DFT results

Sr<sub>6</sub>Rh<sub>5</sub>O<sub>15</sub> (R32) by DFT (r2SCAN) => ΔE<sub>f</sub> -1.99 eV per atom